Calculated properties

| Compound | Space group | System | Method | Remark | Result |
|---|---|---|---|---|---|
| gaseous Fe(CO)4(PH3) | - | name: tetracarbonyl(phosphine)iron | binary-encounter-Bethe (BEB) theory on Hartree-Fock orbitals with an ωB97M-V threshold | not checked against measurements; its ionization threshold is unsure; Hartree-Fock's electronic state may differ from DFT's | maximum total electron ionization cross section σ_max 17.3 Å²; electron impact energy at maximum σ_ion 95 eV |
| single Au atom on freestanding 1H-WSe2 monolayer with two adjacent Se column vacancies (four Se atoms missing) | - | relaxed adsorption geometry | r2SCAN+rVV10 | this method missed its lab check | absolute out-of-plane displacement from the sheet mid-plane 2.05 Å |
| Rh2Si | Pnma | point defect N_i | RPBE | not checked against measurements | E_f − E_f,min for N sites, Rh-rich limit bounded by zero native defect formation energy 1.21 eV; E_f − E_f,min for N sites, Si-rich limit bounded by zero native defect formation energy 0.24 eV; defect formation energy relative to the lowest-energy N site, with chemical potentials halfway between their extremes 0.00 eV |
| aqueous conversion of [Zn(C2H3O2)2(H2O)4] (octahedral, singlet, ligand bound by 2 carboxyl O) to [Zn(C2H3O2)2(H2O)2] (octahedral, singlet, ligand bound by 4 carboxyl O) | - | balanced by liquid water; ligand, in any protonation state: acetate | r2SCAN-D4/SMD//B3LYP-D4 with no outer waters | not checked against measurements | standard Gibbs energy change at 25 °C -2.2 kJ/mol |
| a stack of amorphous Al2O3 between Pt(111) electrodes | - | interface 2 | DFT (r2SCAN) | one small model of the interface | density per area of Pt–Al bonds joining the electrode to the oxide 5.0 per nm²; average Pt-Al bond length across the metal gate/oxide interface 2.65 Å; density per area of Pt–O bonds joining the electrode to the oxide 5.0 per nm²; average Pt-O bond length across the metal gate/oxide interface 2.13 Å |
| β-Si3N4(0001) with 6.0 OH and 6.0 NH per nm² | - | (dimethylamino)trimethylsilane adsorbed, 1.50 nm² cell | r2SCAN+rVV10 | the slab has a lower form | closest approach of the molecule's N to any surface H atom 1.51 Å; Bader charge of the adsorbate 0.13 e |
| polar orthorhombic (Pca21) Hf0.5Zr0.5O2 with Mg on 3.12% of the cation sites and compensating vacancies on 1.56% of the O sites | - | (001) film at -2% biaxial strain, one quasi-random Zr16Hf15MgO63 cell | DFT (PBEsol) | not checked against measurements | a-axis lattice constant 5.129 Å; b 4.932 Å; c-axis lattice constant 5.137 Å |
| SiClF* → SiF* + Cl* on the Si-terminated tetragonal MoSi2(112) surface | - | - | harmonic transition-state theory on optB88-vdW//rev-vdW-DF2 | the same calculation in rev-vdW-DF2 missed its lab check on barriers | lg(k_fwd/s⁻¹) at 200 °C 8.9; lg(k_fwd/s⁻¹) at 300 °C 9.5; lg(k_fwd/s⁻¹) at 400 °C 10.0 |
| SiCO glass without hydrogen (carbon content 9 at.%, represented by Si42C10O64) | - | reaction Si-O + HF → Si-F + H-O of one molecule with one Si-O bond, at a typical Si–O–Si linkage of 134°, breaking bond 1.63 Å, target Si bonded to 4 O, leaving O to 2 Si | r2SCAN on r2SCAN+rVV10 geometries | the same calculation in r2SCAN+rVV10 missed its lab check on reaction energies; the glass is a bond-switching model; the attacked bond doesn't fully break | ΔE_rxn (vs. free molecule + empty glass, negative = favourable) 0.30 eV |
| reaction IrCp(CO)2(g) + 2 Al(CH3)3(g) → IrAl(s) + Al(CH3)2Cp(g) + C2H4(g) + 2 CO(g) + 2 CH4(g) | - | - | r2SCAN+rVV10//rev-vdW-DF2 | this method missed its lab check, putting depositions too far uphill | ΔE_elec of reaction -1.38 eV; ΔrG at 200 °C, pi = 1 bar for every gas -2.96 eV; ΔrG at 300 °C, pi = 1 bar for every gas -3.28 eV; ΔrG at 400 °C, pi = 1 bar for every gas -3.58 eV |
| amorphous indium zinc oxide with an atomic In:Zn ratio of 1:3 | - | Zn atom (bonded to 4 O; 3.44 Å from the defect) at interstitial H (charge +1; as a hydroxyl; nearest metals Zn at 2.5 Å, Zn at 2.5 Å, Zn at 2.5 Å, Zn at 2.6 Å and Zn at 2.7 Å) | HSE06 on r2SCAN geometries | such values missed their lab check; a learned potential made the glass | ⁶⁷Zn quadrupole coupling C_Q (eQV_zz/h) 24.7 MHz |
| [AlCl(H2O)5]2+ (solvent: water) | - | octahedral, S = 0 | B3LYP-D4/C-PCM with 12 explicit outer waters | - | average Al–Cl bond length 2.327 Å; mean Al–O(H2O) bond length 1.912 Å; number of hydrogen bonds donated to outer-sphere water molecules 10; total number of HBs accepted from the outer solvating waters 0.00 |